Computed values

r2SCAN+rVV10 with HSE06 band edges run on W3Te2Se4 (space group P-6m2), v_{Se} defect, site 2g at 0 0 0.25 (remark: further charges may be stable) finished: (0/−1) level relative to the valence band maximum = 0.82 eV, (0/−1) level's depth below the conduction band minimum = 0.27 eV, (−1/−2) level relative to the valence band maximum = 1.05 eV, (−1/−2) level's depth below the conduction band minimum = 0.04 eV